Calculated properties

## B2NiW2 [Immm, orthorhombic]
r²SCAN, for its lowest face results
E_surf: 3.16 J m-2
work function: 5.01 eV